Calculations on Cs2AgPdBr5 (cesium silver palladium bromide) [P4/mmm] with r2SCAN+rVV10 shifted to the HSE06 gap yield a refractive index extrapolated to infinite wavelength of 2.13, an ε_inf of 4.56, a refractive index n (λ = 589 nm) of 2.49, a long-wavelength birefringence of 0.362, a birefringence (λ = 589 nm) of 0.704 and a photon energy hν at the 1 per micron onset of direct absorption of 2.24 eV.

With r2SCAN, we obtain for Sr2Al2Ge3 (strontium aluminum germanide) [C2/m] a 400–700 nm absorption cross section per volume of a sphere in water in the small-particle limit of 9.3 μm²/μm³ and a 700–1350 nm absorption cross section per volume of a sphere in water in the small-particle limit of 4.4 μm²/μm³.

With r2SCAN, we obtain for intermetallic Rh3AgZn4 [P4/mmm] a NN Rh–Zn separation of 2.57 Å and a NN Ag–Zn separation of 2.65 Å.

Calculations on Mg2TeSe [R-3m] with r2SCAN yield an in-plane (ab) electron effective mass of 0.27 m₀ and an electron effective mass along the c axis of 0.28 m₀.

With r2SCAN, we obtain for 193Ir Mössbauer spectroscopy of intermetallic Sr4IrZn [C2/c] an Ir Mössbauer shift δ (w.r.t. Ir metal) of 1.78 mm/s.

With r2SCAN, we obtain for intermetallic Ti4Fe5Zn [P4/mmm] an occupation n_3d per Ti atom of 3.0, a titanium 3d band centre (filled states only, Fermi level at zero) of -1.92 eV, an occupation n_3d per Fe atom of 6.8, an iron 3d band centre (filled states only, Fermi level at zero) of -2.28 eV, an occupation n_3d per Zn atom of 9.9 and a zinc 3d band centre (filled states only, Fermi level at zero) of -7.50 eV.

Calculations on intermetallic Au2AlSn [P21/m] with r2SCAN yield a density of states at the Fermi level with spin-orbit coupling of 0.31 per eV per atom.

Calculations on Ti5PtSb2 (titanium platinum antimonide) [I4/mcm] with r2SCAN yield an occupation n_5p per Sb atom of 3.8 and an antimony 5p band centre (filled states only, Fermi level at zero) of -3.84 eV.

Calculations on CaCO3 [P21] with r2SCAN yield an energy above hull (E_hull) of 15 meV/atom, a cohesive energy E_c of 6.06 eV atom⁻¹ and a mass density of 2.80 g/cm^3. When CaCO3 (R-3c) is measured, the cohesive energy is 2849.3 kJ/mol, or 5.9062 eV per atom (298 K, standard enthalpy of atomisation). When CaCO3 (calcite (Iceland spar), R-3c) is measured, the density is 2.7 g/cm³ (290 K).

With r2SCAN, we obtain for intermetallic Sc5Sn2Bi [I4/mcm] a magnitude of the Sc spin magnetic moment with spin-orbit coupling of 0.28 μ_B and a net spin magnetic moment including spin–orbit interaction of 2.29 μB per formula unit.

Calculations on PbInNpBr6 (lead indium neptunium bromide) [P-31c] with r2SCAN+U yield a volume of 39.5 Å³ per atom.

With r2SCAN, we obtain for intermetallic TiMn3Ir2Al2 [P-4m2] a shear modulus of 53.2 GPa, an elastic modulus (E) of 143 GPa, a lateral contraction ratio ν of 0.35, a mass density of 9.57 g/cm^3, a K of 154 GPa and a universal elastic anisotropy index of 15.

With r2SCAN, we obtain for IrZnSn4 [C2/m] a NN Ir–Sn separation of 2.81 Å, a NN Ir–Zn separation of 2.83 Å and a NN Zn–Sn separation of 2.84 Å.

With r2SCAN+rVV10, we obtain for FrHS3 [P21] an average Bader volume of Fr of 41.9 Å^3, an average Bader volume of H of 4.7 Å^3 and an average Bader volume of S of 30.4 Å^3.

Calculations on NaCu2CoF6 (sodium copper cobalt fluoride) [P1] with r2SCAN+U yield an average Bader volume of Na of 8.0 Å^3, an average Bader volume of Cu of 10.8 Å^3, an average Bader volume of Co of 9.5 Å^3 and an average Bader volume of F of 13.7 Å^3.

Calculations on ZnBeTe2 (zinc beryllium telluride) [P3m1] with r2SCAN+rVV10 yield a theoretical minimum direct band gap of 2.35 eV and a bandgap calculated with spin–orbit coupling (SOC) of 1.79 eV.